dissociation of CHC* into C2* and H* on the Si-terminated HfSi(210) surface (lattice parameters b < c < a) by harmonic transition-state theory on optB88-vdW//rev-vdW-DF2 (remark: the same calculation in rev-vdW-DF2 missed its lab check on barriers) => log₁₀ of the forward rate constant kf (s⁻¹) at 200 °C 3.8, log₁₀ of the forward rate constant kf (s⁻¹) at 300 °C 5.5, log₁₀ of the forward rate constant kf (s⁻¹) at 400 °C 6.7, base-10 logarithm of the per-site reverse rate constant in s⁻¹ at 300 °C and unit coverages 6.5
loss of one H atom from adsorbed AlHBr2 to the Al/Sc-terminated Al3Sc(111) surface, leaving AlBr2* and H* by harmonic transition-state theory on RPBE//rev-vdW-DF2 => log₁₀ of the forward rate constant kf (s⁻¹) at 200 °C 12.6, log₁₀ of the forward rate constant kf (s⁻¹) at 300 °C 12.5, log₁₀ of the forward rate constant kf (s⁻¹) at 400 °C 12.5, base-10 logarithm of the per-site reverse rate constant in s⁻¹ at 300 °C and unit coverages 9.3, base-10 logarithm of the reactive sticking coefficient at 300 °C 0.0
the reaction RuF5* + B* → RuF4* + BF* on Ru(0001) by harmonic transition-state theory on rev-vdW-DF2 (remark: this method missed its lab check on barriers; further bonds break past the saddle) => log10 of the forward rate coefficient in s⁻¹ per surface site at 200 °C, for unit coverages of the reactants 5.7, log10 of the forward rate coefficient in s⁻¹ per surface site at 300 °C, for unit coverages of the reactants 6.9, log10 of the forward rate coefficient in s⁻¹ per surface site at 400 °C, for unit coverages of the reactants 7.8, base-10 logarithm of the per-site reverse rate constant in s⁻¹ at 300 °C and unit coverages -8.8
the reaction Ti(CH3)(Cp)* → Ti(CH3)* + (Cp)* on Si-terminated C54-TiSi2(111) by harmonic transition-state theory on RPBE//rev-vdW-DF2 => log₁₀ of the forward rate constant kf (s⁻¹) at 200 °C 1.1, log₁₀ of the forward rate constant kf (s⁻¹) at 300 °C 3.4, log₁₀ of the forward rate constant kf (s⁻¹) at 400 °C 5.1